substrate-free HfO2 film 6 cation layers thick, cut parallel to the (001) plane of the monoclinic P21/c crystal, H2O adsorbed on both faces, 1 per 26 Å² on each; r2SCAN+rVV10 (remark: not checked against measurements); ⟨M–O⟩ bond length of 2-coordinated surface O atoms: 1.99 Å; average Bader charge of 2-fold coordinated surface O: -1.25 e; ⟨M–O⟩ bond length of 3-coordinated surface O atoms: 2.11 Å; average Bader charge of 3-fold coordinated surface O: -1.32 e; average metal–OH bond length of surface μ_2-OH: 2.16 Å; average Bader charge on surface OH groups coordinated to 2 metal atoms: -0.68 e
zinc-blende InAs (space group #216), P incorporated on the As sublattice, dopant-favourable growth limit, (Δμ_P, Δμ_As) = (0, -0.02) eV with respect to the elements; r2SCAN+rVV10 with HSE06 band edges (remark: not checked against measurements); energy of formation for net charge 0 with the electron chemical potential at the VBM: 0.03 eV; formation energy with the Fermi level at midgap: 0.03 eV
decomposition of surface-bound CHCHC to surface-bound CCHC and hydrogen adatom on Co(0001); r2SCAN+rVV10//rev-vdW-DF2 (remark: the same calculation in rev-vdW-DF2 missed its lab check); barrier height from the adsorbed reactant to the transition state: 0.86 eV
monoclinic (P21/c) ZrO2 with Sc on 18.8% of the cation sites and compensating vacancies on 4.69% of the O sites, stress-free, one quasi-random Zr26Sc6O61 cell; DFT-LDA; εr^S (static, mean): 18.2; minimum principal value of the static relative permittivity tensor at fixed strain: 15.8; middle eigenvalue of the static dielectric tensor at fixed strain: 18.6; maximum principal value of the clamped static dielectric tensor (constant strain): 20.2
TiSi2 (space group #70), interstitial P atom, lowest-energy site, P referenced to gas-phase P2; RPBE on rescaled r2SCAN geometries (remark: not checked against measurements; a lower, broken-up form of the interstitial isn't counted); solution energy without ZPE correction: 1.62 eV; ΔE_sol (with r2SCAN ZPE correction): 1.65 eV
bare α-Al2O3(0001), ordered monolayer of the sulfonic acid C4H10O3S (R-SO3H → RSO3* + H*, R = butyl, H* on a surface anion), 5.11 molecules per nm², 1 per cell; rev-vdW-DF2 (remark: this kind of calculation missed its lab check); adlayer thickness from the outermost atom of the uncoated surface to that of the adsorbates, disregarding hydrogen: 7.3 Å
ZnInGaO4 (space group #160), interstitial Mn atom; DD-RSH-CAM (remark: a lower state may be missing; less sure for a partly filled d or f shell; a charge may not be stable; the host's gap may be too wide; the guest may have taken a host atom's site; this method missed its lab check); trap level Et − Ev (+4/+3): 0.19 eV; trap depth Ec − Et (+4/+3): 4.28 eV
interstitial N in the Ir(111) subsurface, N coverage 5.2 atoms/nm² (3 per cell), most weakly bound atom at its most stable site 2.15–4.3 Å below the surface, the rest staying adsorbed; RPBE on rescaled rev-vdW-DF2 geometries (remark: the same calculation in rev-vdW-DF2 missed its lab check on pure metals; reference state: metastable, as a structure with two adatoms bonded lies lower); energy relative to adsorbed N: 2.73 eV
H_1 on Ti(0001); DFT (PBEsol) (remark: the program warned about an electronic state); shortest adatom–Ti bond length at the global-minimum site: 1.95 Å; elevation above the unadsorbed surface's outermost atom at the energetically lowest site: 1.11 Å; size of the adatom's Hirshfeld spin moment at its lowest-energy binding site: 0.01 μ_B; E_hcp − E_fcc: -0.020 eV
In-Ga-Zn oxide (amorphous, 2:1:3 metal atomic ratio), Zn atom (bonded to 4 O; to 5 O without the defect; 2.44 Å from the defect) at an O vacancy holding two H (charge +2; as one H on metal and a hydroxyl; the missing O was bonded to 1 In and 2 Zn; nearest metals Zn at 1.9 Å, In at 2.2 Å, Zn at 2.4 Å, In at 3.1 Å and Zn at 3.6 Å); r2SCAN meta-GGA (remark: such values missed their lab check; a learned potential made the glass); ⁶⁷Zn quadrupolar coupling constant C_Q: 51.7 MHz; EFG asymmetry parameter η: 0.38
zinc-blende GaAs (space group #216), vacancy–N complex (Va_Ga–N_As), charge -3, atom: Ga with 1 N at 1.92 Å and 3 As at 2.51 to 2.53 Å, 1.9 Å from the defect; PBEsol ΔSCF on r2SCAN geometries (remark: such values missed their lab check, which had only other elements; one k-point can split like atoms by about 0.3 eV); Ga 2p core-level shift relative to the perfect crystal: -0.64 eV
ζ-Nb2O5, interstitial Li atom; HSE06 hybrid DFT; shortest Li–O separation, defect charge +1: 1.94 Å; shortest Li–O separation, defect charge 0: 1.94 Å
diamond cubic Si (space group #227), C–Pt complex (C_i–Pt_Si), charge +1, spin 1/2, about Cs symmetry, nucleus: Pt with 5 Si at 2.40 to 2.68 Å, part of the defect, 3.6 Å from the atom with the most spin; HSE06 hybrid DFT (remark: transition-metal guests' couplings missed their lab check); principal component of A(¹⁹⁵Pt) with the smallest absolute value: -18.9 MHz; ¹⁹⁵Pt hyperfine A-tensor eigenvalue of intermediate magnitude: 22.9 MHz; largest-magnitude principal value of the ¹⁹⁵Pt hyperfine tensor: -27.2 MHz; core-polarization part of the isotropic ¹⁹⁵Pt hyperfine coupling: 14 MHz
heavily doped β-Ga2O3 (C2/m) in which Zr occupies 2.5% of the Ga positions (N_Zr = 9.5×10²⁰ cm⁻³), neutral dopant in a periodic supercell, site coordinated by 6 O, undoped r2SCAN lattice parameters, without SOC; HSE06 on r2SCAN geometries (remark: not checked against measurements); doped-to-undoped band velocity ratio at the Fermi surface, corrected for supercell band folding: 1; Fermi-surface spectral weight of the unfolded band: 97 %; Zr-projected weight of the band at EF: 1.2 %; replaced-atom character of the undoped band at the Fermi surface: 1.3 %
α-quartz SiO2 (space group #154), vanadium incorporated on the Si sublattice, charge -1, spin 1, about C2 symmetry, nucleus: O with 2 Si at 1.60 to 1.63 Å, 3.56 Å from the atom with the most spin, mean of 4 alike; r2SCAN on HSE06 geometries; oxygen-17 quadrupole coupling constant (QCC): -5.18 MHz; N↑ − N↓ in the atom's Voronoi cell: 0.000 electrons
fluorinated β-Ga2O3(010) with 11.6 F/nm², ligand transfer F* + TiCl4 → Cl* + TiFCl3, which hands Cl to a top Ga atom (originally bonded to 3 F and 2 O; already with 1 Cl in place of as many F), periodic surface cell, 1.37 nm² in area; ωB97M-V//r2SCAN+rVV10 (remark: r2SCAN+rVV10 missed its lab check on barriers; a higher saddle may lie on the way; a lower path may exist; the ligand ends on another atom; the surface is metastable, as it has a lower form); overall activation barrier including product desorption (maximum energy increase from any state to a subsequent one): 0.84 eV